Relaxed structures from a DFT study of these cases:
- a layer of atomic N on the Si/Ti-terminated TiSi(210) surface; axes b < c < a, 10.3 N atoms/nm²
- subsurface interstitial N under the Si/Ti-terminated TiSi(210) surface; axes b < c < a
- inward diffusion of N at the Si/Ti-terminated TiSi(210) surface; axes b < c < a
- outward diffusion of N at the Si/Ti-terminated TiSi(210) surface; axes b < c < a
- the transition state for diffusion of N into the Si/Ti-terminated TiSi(210) surface; axes b < c < a

They can include metastable forms, forms that only their symmetry keeps from distorting, and reference structures, such as a clean host or a free molecule. Many lattices were held, and may come from another functional. Learned potentials proposed many of the starting structures, and made any amorphous part.

A slab (10 N, 40 Si and 40 Ti atoms), relaxed in rev-vdW-DF2 with the first 24 atoms held:
90
Lattice="10.9641 0 0 -4.5495 8.8918 0 0 0 24" pbc="T T F"
Si 2.249 3.132 5.5
Si 7.063 4.437 5.5
Si -0.026 7.578 5.5
Si 4.788 8.883 5.5
Ti 0.701 1.08 5.642
Ti 4.493 4.382 5.642
Ti -1.574 5.526 5.642
Ti 2.218 8.828 5.642
Ti 3.853 1.25 6.136
Ti 8.75 2.393 6.136
Ti 1.578 5.696 6.136
Ti 6.475 6.839 6.136
Si 6.18 2.338 6.278
Si 0.03 3.644 6.278
Si 3.905 6.785 6.278
Si -2.245 8.089 6.278
Si -0.157 1.901 7.926
Si 4.657 3.206 7.926
Si -2.432 6.347 7.926
Si 2.382 7.652 7.926
Ti 2.087 3.151 8.068
Ti 6.984 4.295 8.068
Ti -0.188 7.597 8.068
Ti 4.709 8.741 8.068
Ti 1.444 0.025 8.574
Ti 6.348 1.157 8.57
Ti -0.83 4.471 8.574
Ti 4.074 5.603 8.57
Si 3.77 1.112 8.693
Si 8.593 2.411 8.695
Si 1.495 5.558 8.693
Si 6.318 6.857 8.695
Si 8.4 0.669 10.336
Si 6.125 5.115 10.336
Si 2.255 1.978 10.352
Si -0.019 6.423 10.352
Ti -0.321 1.92 10.526
Ti 4.578 3.061 10.526
Ti -2.595 6.366 10.526
Ti 2.303 7.506 10.526
Ti 7.74 3.242 10.962
Ti 1.685 4.379 10.956
Ti 5.466 7.688 10.962
Ti -0.589 8.825 10.956
Si 6.198 1.167 11.141
Si -0.907 4.341 11.141
Si 3.923 5.613 11.141
Si -3.182 8.787 11.141
Ti 8.258 0.645 12.882
Si -0.13 0.742 12.852
Ti 2.161 1.879 12.925
Si 3.73 3.907 12.879
Ti 5.984 5.091 12.882
Si -2.405 5.188 12.852
Ti -0.114 6.325 12.925
Si 1.455 8.353 12.879
Ti 5.336 1.99 13.406
Ti -0.739 3.153 13.409
Ti 3.062 6.436 13.406
Ti -3.013 7.599 13.409
Si 3.744 0.017 13.47
Si 7.699 3.018 13.492
Si 1.469 4.463 13.47
Si 5.424 7.464 13.492
Si 1.21 2.717 15.098
Si 6.251 3.823 15.112
Si -1.065 7.163 15.098
Si 3.977 8.269 15.112
Ti -0.157 0.589 15.559
Ti -2.432 5.034 15.559
Ti 3.545 3.937 15.721
Ti 1.27 8.383 15.721
Ti 7.951 1.742 15.836
Ti 5.676 6.188 15.836
Ti 2.943 0.892 16.019
Ti 0.668 5.338 16.019
Si 5.338 2 16.134
Si -0.91 3.089 16.113
Si 3.064 6.446 16.134
Si -3.185 7.535 16.113
N 1.741 3.815 16.381
N -0.534 8.261 16.381
N 1.321 0.192 16.809
N 6.517 0.952 16.805
N 9.591 1.576 16.768
N -0.954 4.638 16.809
N 4.243 5.398 16.805
N 7.316 6.021 16.768
N 3.85 2.337 16.86
N 1.575 6.783 16.86

A slab (10 N, 40 Si and 40 Ti atoms), relaxed in rev-vdW-DF2 with the first 24 atoms held:
90
Lattice="10.9641 0 0 -4.5495 8.8918 0 0 0 24" pbc="T T F"
Si 2.249 3.132 5.5
Si 7.063 4.437 5.5
Si -0.026 7.578 5.5
Si 4.788 8.883 5.5
Ti 0.701 1.08 5.642
Ti 4.493 4.382 5.642
Ti -1.574 5.526 5.642
Ti 2.218 8.828 5.642
Ti 3.853 1.25 6.136
Ti 8.75 2.393 6.136
Ti 1.578 5.696 6.136
Ti 6.475 6.839 6.136
Si 6.18 2.338 6.278
Si 0.03 3.644 6.278
Si 3.905 6.785 6.278
Si -2.245 8.089 6.278
Si -0.157 1.901 7.926
Si 4.657 3.206 7.926
Si -2.432 6.347 7.926
Si 2.382 7.652 7.926
Ti 2.087 3.151 8.068
Ti 6.984 4.295 8.068
Ti -0.188 7.597 8.068
Ti 4.709 8.741 8.068
Ti 1.446 0.025 8.572
Ti 6.349 1.155 8.573
Ti -0.829 4.471 8.572
Ti 4.074 5.601 8.573
Si 3.774 1.111 8.693
Si 8.592 2.409 8.696
Si 1.5 5.557 8.693
Si 6.317 6.854 8.696
Si 2.253 1.978 10.336
Si -0.022 6.424 10.336
Si 8.406 0.674 10.352
Si 6.131 5.12 10.352
Ti -0.321 1.919 10.528
Ti 4.583 3.062 10.522
Ti -2.596 6.365 10.528
Ti 2.308 7.508 10.522
Ti 7.743 3.252 10.961
Ti 1.679 4.384 10.961
Ti 5.468 7.698 10.961
Ti -0.595 8.829 10.961
Si 6.201 1.17 11.144
Si -0.908 4.343 11.139
Si 3.926 5.616 11.144
Si -3.183 8.789 11.139
Si -0.125 0.739 12.881
Ti 8.274 0.652 12.926
Ti 2.153 1.874 12.88
Si 3.739 3.901 12.851
Ti 6 5.097 12.926
Si -2.4 5.185 12.881
Ti -0.122 6.32 12.88
Si 1.464 8.347 12.851
Ti 5.339 2.001 13.416
Ti -0.741 3.167 13.404
Ti 3.064 6.446 13.416
Ti -3.016 7.613 13.404
Si 3.751 0.033 13.492
Si 7.689 3.026 13.473
Si 1.477 4.479 13.492
Si 5.414 7.472 13.473
Si 1.28 2.831 15.109
Si 6.124 3.835 15.102
Si -0.995 7.277 15.109
Si 3.849 8.281 15.102
Ti 3.599 3.971 15.559
Ti 1.324 8.417 15.559
Ti -0.213 0.572 15.723
Ti -2.488 5.018 15.723
Ti 2.858 0.983 15.836
Ti 0.584 5.428 15.836
Ti 7.928 1.863 16.019
Ti 5.653 6.309 16.019
Si 5.184 1.896 16.115
Si -0.735 3.161 16.127
Si 2.909 6.342 16.115
Si -3.01 7.607 16.127
N 7.327 3.625 16.385
N 5.052 8.071 16.385
N 1.382 0.281 16.805
N 6.415 0.958 16.813
N 3.685 2.409 16.768
N -0.893 4.727 16.805
N 4.14 5.404 16.813
N 1.41 6.854 16.768
N 9.635 1.757 16.856
N 7.36 6.203 16.856

A slab (10 N, 40 Si and 40 Ti atoms), relaxed in rev-vdW-DF2 with the first 24 atoms held:
90
Lattice="10.9641 0 0 -4.5495 8.8918 0 0 0 24" pbc="T T F"
Si 2.249 3.132 5.5
Si 7.063 4.437 5.5
Si -0.026 7.578 5.5
Si 4.788 8.883 5.5
Ti 0.701 1.08 5.642
Ti 4.493 4.382 5.642
Ti -1.574 5.526 5.642
Ti 2.218 8.828 5.642
Ti 3.853 1.25 6.136
Ti 8.75 2.393 6.136
Ti 1.578 5.696 6.136
Ti 6.475 6.839 6.136
Si 6.18 2.338 6.278
Si 0.03 3.644 6.278
Si 3.905 6.785 6.278
Si -2.245 8.089 6.278
Si -0.157 1.901 7.926
Si 4.657 3.206 7.926
Si -2.432 6.347 7.926
Si 2.382 7.652 7.926
Ti 2.087 3.151 8.068
Ti 6.984 4.295 8.068
Ti -0.188 7.597 8.068
Ti 4.709 8.741 8.068
Ti 1.445 0.03 8.563
Ti 6.35 1.159 8.578
Ti -0.829 4.475 8.562
Ti 4.076 5.597 8.562
Si 3.779 1.108 8.709
Si 8.59 2.419 8.72
Si 1.506 5.552 8.702
Si 6.32 6.85 8.692
Si 2.256 1.984 10.346
Si -0.019 6.432 10.316
Si 8.408 0.671 10.355
Si 6.131 5.11 10.355
Ti -0.322 1.922 10.533
Ti 4.595 3.049 10.532
Ti -2.595 6.374 10.489
Ti 2.306 7.516 10.517
Ti 7.719 3.222 11.043
Ti 1.655 4.374 11.01
Ti 5.47 7.684 10.961
Ti -0.592 8.824 11.017
Si -0.917 4.343 11.12
Si 3.917 5.605 11.114
Si -3.179 8.784 11.118
Si 6.211 1.148 11.151
Si -2.477 5.173 12.739
Si -0.11 0.742 12.846
Si 3.683 3.913 12.841
Ti -0.068 6.341 12.813
Ti 8.293 0.7 12.929
Ti 2.191 1.849 12.89
Ti 5.921 5.077 12.93
Si 1.468 8.389 12.937
Ti 5.306 2.048 13.348
Ti 3.089 6.466 13.342
Ti -0.735 3.197 13.392
Ti -2.963 7.597 13.379
Si 5.436 7.473 13.496
Si 1.491 4.491 13.622
Si -0.765 8.861 13.645
Si 7.685 3.039 13.756
Si -1.55 5.976 14.775
Si 3.641 8.301 15.043
Si 1.112 2.681 15.065
Si 5.995 3.769 15.236
Ti -0.203 0.457 15.472
Ti 3.365 4.006 15.594
Ti 7.174 1.491 16.032
Si 4.738 1.833 15.967
Ti 0.208 4.925 16.044
Ti 0.105 8.001 16.003
Ti 5.521 6.283 16.078
Si -2.847 7.527 16.104
N 5.004 8.089 16.196
N 2.317 8.453 16.335
Si 2.481 6.695 16.43
Ti 8.231 4.439 16.577
N 3.759 5.594 16.679
N 3.466 2.546 16.902
N 7.306 6.134 16.893
N 0.895 6.423 16.932
N -1.561 8.441 16.92
Ti 2.061 1.249 17.053
N 8.225 2.399 17.277
N 0.147 1.34 17.382
Si -1.063 2.499 17.444
N -0.907 4.181 17.379

A slab (10 N, 40 Si and 40 Ti atoms), relaxed in rev-vdW-DF2 with the first 24 atoms held:
90
Lattice="10.9641 0 0 -4.5495 8.8918 0 0 0 24" pbc="T T F"
Si 2.249 3.132 5.5
Si 7.063 4.437 5.5
Si -0.026 7.578 5.5
Si 4.788 8.883 5.5
Ti 0.701 1.08 5.642
Ti 4.493 4.382 5.642
Ti -1.574 5.526 5.642
Ti 2.218 8.828 5.642
Ti 3.853 1.25 6.136
Ti 8.75 2.393 6.136
Ti 1.578 5.696 6.136
Ti 6.475 6.839 6.136
Si 6.18 2.338 6.278
Si 0.03 3.644 6.278
Si 3.905 6.785 6.278
Si -2.245 8.089 6.278
Si -0.157 1.901 7.926
Si 4.657 3.206 7.926
Si -2.432 6.347 7.926
Si 2.382 7.652 7.926
Ti 2.087 3.151 8.068
Ti 6.984 4.295 8.068
Ti -0.188 7.597 8.068
Ti 4.709 8.741 8.068
Ti 1.449 0.034 8.54
Ti 6.346 1.151 8.577
Ti -0.83 4.468 8.575
Ti 4.071 5.603 8.594
Si 3.771 1.121 8.689
Si 8.588 2.41 8.703
Si 1.497 5.553 8.7
Si 6.315 6.857 8.703
Si 8.408 0.658 10.336
Si 2.258 2.002 10.347
Si 6.111 5.116 10.343
Si -0.014 6.407 10.363
Ti -0.325 1.918 10.512
Ti 4.57 3.074 10.542
Ti -2.589 6.358 10.513
Ti 2.302 7.501 10.511
Ti -0.59 8.823 10.934
Ti 7.721 3.228 10.995
Ti 1.682 4.391 10.999
Ti 5.477 7.674 10.987
Si 6.194 1.158 11.148
Si -0.912 4.313 11.14
Si -3.191 8.819 11.058
Si 3.913 5.646 11.234
Si -0.11 0.705 12.825
Si -2.411 5.137 12.841
Si 1.528 8.275 12.847
Ti 8.267 0.693 12.867
Ti 2.18 1.862 12.938
Si 3.705 3.914 12.908
Ti 5.988 5.102 12.876
Ti -0.105 6.251 12.942
Ti -2.934 7.56 13.168
Ti 5.329 1.995 13.417
Ti -0.788 3.084 13.418
Si -0.73 8.858 13.436
Si 7.662 3.051 13.586
Si 1.42 4.349 13.564
Si 5.484 7.47 13.588
Ti 3.115 6.349 13.833
Si 0.842 1.987 15.115
Si -1.083 7.274 15.117
Si 4.019 8.537 15.119
Si 6.106 3.904 15.164
Si -3.479 7.803 15.543
Ti 1.283 8.489 15.477
Ti 2.922 3.647 15.638
Ti -2.538 5.184 15.585
Ti 2.956 0.78 15.735
N 3.289 5.507 15.875
Ti 7.964 1.905 15.95
Ti 0.669 5.513 15.979
Ti 5.413 6.253 15.989
Si 5.221 1.993 16.101
N 0.901 0.514 16.291
N 1.086 3.42 16.372
Si -0.69 3.269 16.516
N 7.209 6.42 16.574
N 6.504 1.047 16.749
N 3.664 2.219 16.776
N -1.062 4.911 16.776
Si 3.025 6.979 16.757
N 1.34 7.086 16.913
Ti 10.06 0.168 17.166
N 9.463 1.966 17.286
N 4.509 7.39 17.508

A slab (10 N, 40 Si and 40 Ti atoms), relaxed in rev-vdW-DF2 with the first 24 atoms held:
90
Lattice="10.9641 0 0 -4.5495 8.8918 0 0 0 24" pbc="T T F"
Si 2.249 3.132 5.5
Si 7.063 4.437 5.5
Si -0.026 7.578 5.5
Si 4.788 8.883 5.5
Ti 0.701 1.08 5.642
Ti 4.493 4.382 5.642
Ti -1.574 5.526 5.642
Ti 2.218 8.828 5.642
Ti 3.853 1.25 6.136
Ti 8.75 2.393 6.136
Ti 1.578 5.696 6.136
Ti 6.475 6.839 6.136
Si 6.18 2.338 6.278
Si 0.03 3.644 6.278
Si 3.905 6.785 6.278
Si -2.245 8.089 6.278
Si -0.157 1.901 7.926
Si 4.657 3.206 7.926
Si -2.432 6.347 7.926
Si 2.382 7.652 7.926
Ti 2.087 3.151 8.068
Ti 6.984 4.295 8.068
Ti -0.188 7.597 8.068
Ti 4.709 8.741 8.068
Ti 1.448 0.033 8.57
Ti 6.352 1.155 8.567
Ti -0.829 4.469 8.571
Ti 4.075 5.603 8.56
Si 3.781 1.105 8.715
Si 8.589 2.412 8.701
Si 1.501 5.556 8.696
Si 6.321 6.86 8.694
Si 6.139 5.115 10.327
Si -0.021 6.435 10.326
Si 8.406 0.67 10.351
Si 2.262 1.988 10.365
Ti -0.318 1.936 10.52
Ti 4.595 3.06 10.522
Ti -2.589 6.371 10.529
Ti 2.303 7.505 10.523
Ti 7.736 3.233 10.976
Ti 1.674 4.393 10.983
Ti 5.471 7.686 10.972
Ti -0.603 8.826 11.025
Si 6.197 1.161 11.128
Si -0.915 4.358 11.142
Si 3.933 5.617 11.113
Si -3.178 8.799 11.126
Si -0.134 0.755 12.829
Si 3.736 3.922 12.814
Ti -0.107 6.314 12.847
Ti 8.259 0.658 12.909
Ti 6.002 5.12 12.856
Si -2.382 5.194 12.898
Si 1.432 8.377 12.882
Ti 2.183 1.871 12.951
Ti 5.415 2.104 13.327
Ti -3.01 7.619 13.348
Ti -0.695 3.172 13.407
Ti 3.08 6.47 13.352
Si 5.435 7.482 13.513
Si 7.752 3.041 13.555
Si 1.492 4.501 13.555
Si 3.765 0.079 13.718
Si 6.212 3.847 15.142
Si -1.197 6.841 15.068
Si 1.259 2.83 15.176
Si 3.969 8.224 15.152
Ti -0.123 0.591 15.492
Ti 3.66 3.85 15.48
N -0.574 8.536 15.541
Ti 1.35 8.304 15.64
Ti 7.897 1.712 15.87
Ti 5.584 6.212 15.908
Ti 0.47 5.25 16.006
Si 2.926 6.257 15.987
Ti 2.832 1.119 16.097
Si -0.878 3.032 16.123
Si -3.15 7.504 16.164
N 9.601 1.484 16.718
N 4.161 5.341 16.742
N 1.448 6.703 16.746
N 1.39 0.183 16.814
N 6.351 0.824 16.807
Ti 8.202 4.759 16.78
N 6.861 3.347 16.887
Si 5.52 2.262 17.028
N 3.872 2.496 16.982
N -0.88 4.441 17.146
N 7.098 6.262 17.105

A slab (10 N, 40 Si and 40 Ti atoms), relaxed in rev-vdW-DF2 with the first 24 atoms held:
90
Lattice="10.9641 0 0 -4.5495 8.8918 0 0 0 24" pbc="T T F"
Si 2.249 3.132 5.5
Si 7.063 4.437 5.5
Si -0.026 7.578 5.5
Si 4.788 8.883 5.5
Ti 0.701 1.08 5.642
Ti 4.493 4.382 5.642
Ti -1.574 5.526 5.642
Ti 2.218 8.828 5.642
Ti 3.853 1.25 6.136
Ti 8.75 2.393 6.136
Ti 1.578 5.696 6.136
Ti 6.475 6.839 6.136
Si 6.18 2.338 6.278
Si 0.03 3.644 6.278
Si 3.905 6.785 6.278
Si -2.245 8.089 6.278
Si -0.157 1.901 7.926
Si 4.657 3.206 7.926
Si -2.432 6.347 7.926
Si 2.382 7.652 7.926
Ti 2.087 3.151 8.068
Ti 6.984 4.295 8.068
Ti -0.188 7.597 8.068
Ti 4.709 8.741 8.068
Ti 1.447 0.027 8.561
Ti 6.353 1.155 8.57
Ti -0.827 4.477 8.557
Ti 4.071 5.604 8.575
Si 3.777 1.114 8.693
Si 8.592 2.421 8.712
Si 1.5 5.554 8.7
Si 6.318 6.859 8.696
Si 2.259 1.986 10.339
Si 6.129 5.111 10.32
Si -0.019 6.427 10.347
Si 8.413 0.671 10.358
Ti -0.313 1.925 10.519
Ti 4.584 3.062 10.546
Ti -2.599 6.357 10.522
Ti 2.32 7.499 10.518
Ti 7.731 3.238 11.013
Ti 1.677 4.382 10.987
Ti 5.469 7.678 10.982
Ti -0.594 8.83 10.962
Si 6.209 1.163 11.131
Si -0.917 4.346 11.099
Si -3.173 8.782 11.112
Si 3.93 5.605 11.161
Si -0.107 0.712 12.824
Ti 6.007 5.117 12.832
Si 1.469 8.333 12.833
Ti 8.284 0.662 12.937
Ti 2.198 1.863 12.886
Si 3.753 3.929 12.947
Si -2.392 5.135 12.888
Ti -0.123 6.302 12.901
Ti -0.647 3.134 13.252
Ti 5.334 1.987 13.362
Ti 3.069 6.447 13.441
Ti -2.996 7.579 13.351
Si 5.43 7.453 13.546
Si -0.784 8.89 13.492
Si 1.489 4.479 13.552
Si 7.751 2.975 13.697
Si 5.892 3.911 15.034
Si 1.099 2.713 15.052
Si -1.039 7.274 15.143
Si 3.944 8.268 15.177
Ti -0.248 0.645 15.531
N 7.602 3.431 15.522
Ti 1.324 8.46 15.499
Ti 2.822 0.869 15.846
Ti -2.424 5.113 15.757
Ti 0.533 5.401 15.899
Ti 5.489 6.185 15.959
Si -3.234 7.573 16.003
Ti 8.066 1.643 16.138
Si 5.184 1.943 16.116
Ti 3.258 3.91 16.068
Si 2.864 6.458 16.154
N 1.286 0.239 16.727
N 1.276 3.589 16.654
N 6.435 1.053 16.841
N 7.224 6.115 16.773
N 1.327 6.936 16.752
N 9.83 1.741 16.946
N 3.676 2.204 16.883
N -1.025 4.703 16.961
N 4.008 5.459 16.98
Si -0.323 3.19 17.246

A slab (10 N, 40 Si and 40 Ti atoms), relaxed in rev-vdW-DF2 with the first 24 atoms held:
90
Lattice="10.9641 0 0 -4.5495 8.8918 0 0 0 24" pbc="T T F"
Si 2.249 3.132 5.5
Si 7.063 4.437 5.5
Si -0.026 7.578 5.5
Si 4.788 8.883 5.5
Ti 0.701 1.08 5.642
Ti 4.493 4.382 5.642
Ti -1.574 5.526 5.642
Ti 2.218 8.828 5.642
Ti 3.853 1.25 6.136
Ti 8.75 2.393 6.136
Ti 1.578 5.696 6.136
Ti 6.475 6.839 6.136
Si 6.18 2.338 6.278
Si 0.03 3.644 6.278
Si 3.905 6.785 6.278
Si -2.245 8.089 6.278
Si -0.157 1.901 7.926
Si 4.657 3.206 7.926
Si -2.432 6.347 7.926
Si 2.382 7.652 7.926
Ti 2.087 3.151 8.068
Ti 6.984 4.295 8.068
Ti -0.188 7.597 8.068
Ti 4.709 8.741 8.068
Ti 1.447 0.027 8.558
Ti 6.352 1.155 8.572
Ti -0.827 4.474 8.561
Ti 4.074 5.603 8.579
Si 3.775 1.114 8.692
Si 8.593 2.413 8.702
Si 1.502 5.554 8.699
Si 6.318 6.858 8.701
Si 2.258 1.988 10.34
Si 6.13 5.113 10.343
Si -0.021 6.423 10.339
Si 8.41 0.672 10.357
Ti -0.315 1.929 10.512
Ti 4.585 3.061 10.54
Ti -2.599 6.358 10.528
Ti 2.317 7.499 10.52
Ti 7.74 3.241 10.986
Ti 1.677 4.382 10.985
Ti 5.463 7.681 10.983
Ti -0.598 8.83 10.961
Si 6.203 1.165 11.137
Si -0.915 4.348 11.108
Si -3.181 8.788 11.102
Si 3.932 5.602 11.167
Si -0.123 0.725 12.814
Si 1.465 8.335 12.832
Ti 8.271 0.663 12.937
Ti 2.192 1.86 12.888
Si 3.751 3.919 12.944
Ti 6.023 5.098 12.893
Si -2.387 5.154 12.915
Ti -0.122 6.312 12.884
Ti -0.713 3.137 13.288
Ti -3.01 7.599 13.33
Ti 5.345 1.994 13.399
Ti 3.059 6.437 13.428
Si 1.47 4.466 13.539
Si 5.417 7.458 13.544
Si -0.784 8.887 13.491
Si 7.708 3.025 13.55
Si 1.073 2.717 15.044
Si 5.933 3.882 15.116
Si -1.083 7.235 15.112
Si 3.912 8.26 15.164
Ti -0.298 0.663 15.506
Ti 1.278 8.397 15.497
Ti 2.803 0.866 15.821
Ti -2.542 5.013 15.836
Ti 0.496 5.36 15.889
Ti 3.277 3.891 15.993
Ti 5.461 6.206 15.957
Si -3.241 7.596 15.977
Ti 7.985 1.779 16.078
Si 5.162 1.883 16.108
Si 2.849 6.431 16.134
N 7.333 3.534 16.209
N 1.252 3.566 16.638
N 1.239 0.273 16.679
N 1.311 6.877 16.741
N 6.408 0.946 16.778
N 9.768 1.772 16.849
N 7.179 6.206 16.793
N 3.663 2.189 16.866
N 3.995 5.426 16.95
N -1.043 4.708 16.962
Si -0.344 3.185 17.302

A slab (10 N, 40 Si and 40 Ti atoms), relaxed in rev-vdW-DF2 with the first 24 atoms held:
90
Lattice="10.9641 0 0 -4.5495 8.8918 0 0 0 24" pbc="T T F"
Si 2.249 3.132 5.5
Si 7.063 4.437 5.5
Si -0.026 7.578 5.5
Si 4.788 8.883 5.5
Ti 0.701 1.08 5.642
Ti 4.493 4.382 5.642
Ti -1.574 5.526 5.642
Ti 2.218 8.828 5.642
Ti 3.853 1.25 6.136
Ti 8.75 2.393 6.136
Ti 1.578 5.696 6.136
Ti 6.475 6.839 6.136
Si 6.18 2.338 6.278
Si 0.03 3.644 6.278
Si 3.905 6.785 6.278
Si -2.245 8.089 6.278
Si -0.157 1.901 7.926
Si 4.657 3.206 7.926
Si -2.432 6.347 7.926
Si 2.382 7.652 7.926
Ti 2.087 3.151 8.068
Ti 6.984 4.295 8.068
Ti -0.188 7.597 8.068
Ti 4.709 8.741 8.068
Ti 1.443 0.033 8.55
Ti 6.35 1.156 8.573
Ti -0.828 4.476 8.568
Ti 4.077 5.6 8.568
Si 3.776 1.111 8.702
Si 8.592 2.414 8.701
Si 1.501 5.557 8.712
Si 6.316 6.863 8.716
Si 8.41 0.66 10.331
Si 2.263 2 10.345
Si 6.141 5.105 10.347
Si -0.014 6.437 10.37
Ti -0.319 1.925 10.512
Ti 4.603 3.041 10.522
Ti -2.59 6.38 10.505
Ti 2.318 7.499 10.531
Ti 7.739 3.227 10.999
Ti 1.67 4.384 11.014
Ti -0.601 8.838 11
Si -0.903 4.342 11.116
Si 3.932 5.593 11.113
Ti 5.466 7.673 11.054
Si -3.187 8.815 11.082
Si 6.211 1.143 11.152
Si -0.112 0.737 12.831
Ti 8.322 0.654 12.844
Si 3.732 3.875 12.831
Si -2.445 5.135 12.78
Ti 2.171 1.849 12.901
Ti 5.961 5.122 12.894
Si 1.487 8.329 12.913
Ti -0.14 6.293 12.951
Ti -2.957 7.587 13.226
Ti -0.714 3.154 13.319
Ti 3.152 6.437 13.322
Ti 5.346 1.976 13.421
Si 1.502 4.487 13.65
Si -0.769 8.866 13.584
Si 7.719 3.003 13.653
Si 5.476 7.497 13.725
Si 3.601 8.232 15.005
Si 5.997 3.815 15.118
Si 1.05 2.764 15.156
Si -1.24 7.171 15.168
Ti 8.081 5.294 15.39
Ti 3.466 3.59 15.499
Ti 10.248 0.863 15.572
Si -3.717 7.673 15.692
Ti 1.132 7.869 15.699
Ti 2.651 0.787 15.817
Ti 0.028 5.066 15.911
Si 5.523 1.741 16.335
Ti 4.932 6.314 16.304
N 0.917 0.312 16.503
N 3.849 2.027 16.622
N -1.648 4.376 16.614
N 6.832 6.25 16.571
Si 8.412 2.964 16.727
N 6.697 3.067 16.677
N 3.676 4.877 16.818
N 1.178 6.276 16.864
N 6.098 0.309 17.081
N 9.151 1.504 17.061
Ti 7.953 0.006 17.372
Si 2.682 5.991 17.623
N 3.897 7.178 17.905

A slab (10 N, 40 Si and 40 Ti atoms), relaxed in rev-vdW-DF2 with the first 24 atoms held:
90
Lattice="10.9641 0 0 -4.5495 8.8918 0 0 0 24" pbc="T T F"
Si 2.249 3.132 5.5
Si 7.063 4.437 5.5
Si -0.026 7.578 5.5
Si 4.788 8.883 5.5
Ti 0.701 1.08 5.642
Ti 4.493 4.382 5.642
Ti -1.574 5.526 5.642
Ti 2.218 8.828 5.642
Ti 3.853 1.25 6.136
Ti 8.75 2.393 6.136
Ti 1.578 5.696 6.136
Ti 6.475 6.839 6.136
Si 6.18 2.338 6.278
Si 0.03 3.644 6.278
Si 3.905 6.785 6.278
Si -2.245 8.089 6.278
Si -0.157 1.901 7.926
Si 4.657 3.206 7.926
Si -2.432 6.347 7.926
Si 2.382 7.652 7.926
Ti 2.087 3.151 8.068
Ti 6.984 4.295 8.068
Ti -0.188 7.597 8.068
Ti 4.709 8.741 8.068
Ti 1.443 0.027 8.571
Ti 6.357 1.155 8.568
Ti -0.833 4.466 8.588
Ti 4.075 5.603 8.569
Si 3.779 1.11 8.692
Si 8.594 2.404 8.699
Si 1.498 5.551 8.701
Si 6.314 6.864 8.716
Si 2.261 1.988 10.319
Si 6.133 5.109 10.342
Si -0.019 6.41 10.343
Si 8.422 0.666 10.373
Ti -0.309 1.916 10.515
Ti 4.586 3.064 10.518
Ti -2.59 6.361 10.503
Ti 2.321 7.497 10.513
Ti 7.747 3.231 10.975
Ti 1.677 4.382 10.982
Ti 5.477 7.681 11.046
Ti -0.591 8.825 10.97
Si 6.205 1.165 11.117
Si 3.931 5.598 11.135
Si -3.178 8.792 11.128
Si -0.881 4.306 11.191
Si -0.112 0.801 12.849
Ti 2.219 1.848 12.825
Si -2.442 5.184 12.764
Si 1.456 8.349 12.807
Si 3.74 3.929 12.915
Ti 5.966 5.118 12.894
Ti -0.119 6.309 12.88
Ti 8.286 0.655 12.971
Ti 3.131 6.54 13.345
Ti 5.308 1.962 13.352
Ti -2.969 7.615 13.367
Si 7.655 3.034 13.539
Si -0.785 8.875 13.528
Si 1.549 4.549 13.58
Ti -0.71 3.274 13.685
Si 5.484 7.497 13.661
Si 1.559 2.714 15.069
Si 6.033 3.761 15.08
Si -1.024 7.178 15.165
Si 3.94 8.265 15.247
Ti 8.294 5.073 15.293
Ti -0.095 0.665 15.502
Ti 1.349 8.333 15.469
N -1.201 3.969 15.715
Ti 2.921 0.807 15.929
Ti 8.143 1.949 15.93
Ti 0.579 5.328 15.878
Si -3.224 7.482 16.016
Ti 5.366 6.015 16.096
Si 5.289 1.902 16.199
N 6.655 0.9 16.577
N 1.647 6.766 16.578
Si -0.239 2.972 16.734
N 7.206 6.006 16.685
N 1.374 0.12 16.767
N 4.395 7.596 16.794
N 9.774 1.574 16.9
N 3.941 5.061 17.136
N 3.875 1.994 17.172
Ti 2.786 3.581 17.214
N 0.891 3.978 17.521
Si 3.124 6.602 17.481
